With RPBE on rescaled r²SCAN geometries, we obtain for I trapped at a vacancy of Cu in CuAl2 (space group I4/mcm) (I next to 3 Cu and 10 Al, one Al atom moved from its own site to a site of Cu, including the vacancy's formation, I taken from HI with release of H2, removed Cu referred to the pure element) (remark: not checked against measurements) a solution energy (without zero-point energy) of 3.19 eV and a solution energy (with zero-point energy from r2SCAN) of 3.20 eV.